compound; space group; functional; result
Ba7Ta3O15 (barium tantalum oxide); P1; r2SCAN; "average Bader volume per Ba atom 23.5 Å3; average Bader volume per Ta atom 9.4 Å3; average Bader volume per O atom 14.9 Å3"
Rh2Zn2Ge (rhodium zinc germanide); P4/mbm; r2SCAN; "average Bader volume per Rh atom 17.4 Å3; average Bader volume per Zn atom 12.6 Å3; average Bader volume per Ge atom 15.1 Å3"
RbNbOBr2Cl2; C2; r²SCAN+rVV10; "average Bader volume per Rb atom 26.5 Å3; average Bader volume per Nb atom 10.9 Å3; average Bader volume per O atom 15.2 Å3; average Bader volume per Br atom 35.5 Å3; average Bader volume per Cl atom 30.1 Å3"
Rb2LiRh3F12 (rubidium lithium rhodium fluoride); R-3m; r2SCAN; "average Bader volume per Rb atom 29.4 Å3; average Bader volume per Li atom 2.9 Å3; average Bader volume per Rh atom 12.1 Å3; average Bader volume per F atom 14.2 Å3"